First-principles data

When the bond-breaking step CH3OH* → CH3O* + hydrogen adatom on ruthenium (0001) with a preadsorbed CH2CHCH2 density of 2.9 nm⁻² (1.02 nm² of surface per periodic cell) is calculated with rev-vdW-DF2 (remark: this method missed its lab check on clean surfaces' barriers; it binds differently on the clean surface), the ΔΔE_TS (covered − clean, each vs. gas phase) is -0.01 eV.
We ran DFT (r2SCAN) on the Σ11 (113)[1-10] symmetric tilt grain boundary in fcc Ir (boundary-normal tension at 0 K under lateral constraint, 22-site bicrystal cell (narrowest 2.7 Å across), GB-to-GB distance 13 Å) (remark: not checked against measurements; less sure, as a step didn't converge; the boundary gave way in part first, so it may depend much on the loading steps) and found that its change of theoretical tensile strength versus perfect crystal, same pulling direction, smallest cell is -24.6 %.
We ran PBEsol on rescaled RPBE geometries on vacancy-trapped phosphorus in Co (Fm-3m, No. 225) (FM) (remark: not checked against measurements) and found that its log₁₀(N_vac/N_host) for a trapped P fraction of 0.5 at T = 100 °C is -60.9, its log₁₀(N_vac/N_host) for a trapped P fraction of 0.5 at T = 400 °C is -33.9 and its log₁₀(N_vac/N_host) for a trapped P fraction of 0.5 at T = 800 °C is -21.4.
We ran PW6B95-D3(BJ)//ωB97X-D3(BJ) on an intermediate of the gas-phase protolysis SiH(N(CH3)2)3 + HI → SiHI(N(CH3)2)2 + HN(CH3)2 (S = 0, reacting bonds present: only the original Si-N and the newly formed H-N) (remark: not checked against measurements) and found that its enthalpy change from the free reactants at 298 K is -60.2 kJ mol⁻¹.
When an extra hydrogen atom in an interstitial position near the boundary between Al2O3 (amorphous) and MoS2 (monolayer) (depth of 2.4 Å in amorphous Al2O3 from interface 1, 1 O neighbor(s) in charge state +1, 1 H neighbor(s) in charge state -1) is calculated with HSE06+D3(BJ) (remark: one site in one model), the total spin magnetic moment (q = 0) is 1 Bohr magnetons, the IAO-based partial atomic charge on H at total charge 0 is 0.06 e and the largest Hirshfeld-projected spin on any one atom, an H atom, charge state 0 is 0.72 Bohr magnetons.
We ran optB88-vdW on rev-vdW-DF2 geometries on an ordered monolayer of the thiol C6HF5S (R-SH → RS* + ½ H2, R = pentafluorophenyl) on adsorbate-free NiAl(110) (4.33 molecules per square nanometre, with 2 in the computational cell) (remark: this kind of calculation missed its lab check; such changes were mostly too negative; noisy by about 0.05 eV) and found that its work function change upon coating is 0.16 eV.
When a W atom (bonded to 10 W at 2.59 to 3.18 Å, 1 Si at 2.68 Å and 1 Hf at 3.34 Å; bonded to the added Si; in the electrode's outer plane) at Si on Hf's site (2.0 Å into the monoclinic HfO2(010) from the electrode's outer plane) in a stack of W(110)/m-HfO2(010)/W(110) (+5.6 O/nm²) is calculated with LAK ΔSCF on r2SCAN geometries (remark: atoms' shifts narrowly missed their lab check; one small model of the interface; includes a wider rearrangement of the stack), the W 4f CLS vs. the same atom with the defect absent is -0.59 eV.
We ran RPBE on P diffusion along the coherent interface of Rh(111) with Ru(0001) (matched at 1:1 surface cells, rotated by 0°, Ru strained by -0.6% and -0.6%) (remark: the same calculation in r2SCAN missed its lab check; an idealized interface) and found that its energy barrier for migration along [-101] of the pair formed by P on a Rh site and a Rh vacancy is 0.53 eV, its energy barrier for migration along [1-21] of the pair formed by P on a Rh site and a Rh vacancy is 0.53 eV, its migration energy of the P interstitial or interstitialcy along [-101] is 1.83 eV and its migration energy of the P interstitial or interstitialcy along [1-21] is 1.83 eV.
When a Hg-for-Si substitution (Hg_Si) in zinc-blende SiGe (an ordered alloy, charge 0, spin 1, about C3v symmetry, nucleus: Ge with 3 Si at 2.36 to 2.39 Å and 1 Hg at 2.59 Å, with the most spin, mean of 3 alike) is calculated with hybrid DFT (HSE06) (remark: the ground state is unsure; the isotropic part lacks core polarization), the ⁷³Ge isotropic HF parameter a is -12.8 MHz and the b(⁷³Ge) (hyperfine tensor with A∥ = a + 2b) is -6.55 MHz.
When a Zr-for-Al substitution (Zr_Al) in corundum (Al2O3) (net magnetization 0 μB (q = +1), 1 μB (q = 0)) is calculated with DD-r2SCAN (remark: such values missed their lab check), the 0 K emission peak width (FWHM) for capture of a VBM hole by the 0 charge state is 0.75 eV.
When a trivalent silicon defect (neighbors: 2 Ge + 1 O) near the interface of Si-lattice-matched strained Si0.75Ge0.25(001) with a HfO2-on-SiO2 dielectric (0.4 Å into the Si0.75Ge0.25 from interface 4, the lower (001) face of Si0.75Ge0.25 against SiO2, total charge 0, reaction: Si-H + H2S → Si-SH + H2) is calculated with r2SCAN+rVV10 (remark: one path at one site in one model; not checked against measurements), the forward energy barrier is 1.51 eV.
When an interstitial C defect in the near-interface region of a SiO2/4H-SiC(1-100) stack (host: amorphous SiO2, depth from interface 1: 5.7 Å, coordination at charge +2: 1 O + 1 Si, at charge -2: 1 O + 2 Si) is calculated with TASK (remark: one site in one model; a metastable level in HSE06; includes a wider rearrangement of the stack; its depth differs with its charge; the same calculation in HSE06 missed its lab check), the (+2/+1) charge transition level above the VBM of 4H-SiC is 0.17 eV.